SnCu2MgTe4 (I-4) was studied in DFT (r2SCAN) (remark: doubtful: the gap is so narrow that the bands may be inverted), where its electron effective mass equals 0.21 mₑ.
Y3SbS2 (Immm) was studied in r2SCAN+D3(BJ), where its volume equals 24 Å³/atom.
Within DFT (r2SCAN), CdTlNaTe2 (C2/m) is found to have an electron effective mass of 0.29 mₑ.
Within hybrid DFT (HSE06), BiSn2Ga2Zn2Sb5 (C2) is found to have a volume of 31 Å³/atom.
Within DFT (PBEsol), KRb2CsH4 (Cmmm) is found to have an average ε∞ of 3.049 and a n∞ (orientational average) of 1.746.
BiLiSr (P63/mmc) was studied in MACE-MPA-0+D3(BJ) (machine-learned potential), where its lowest ω_opt(Γ) (< 0 if imaginary) equals 40.20 cm⁻¹.
Within MS-PBEl, CuPdSbO (P4/nmm) is found to have a computed bandgap of 0.0 eV.
PtTiZr (P4/nmm) was studied in DFT (PBEsol), where its volume equals 18 Å³/atom.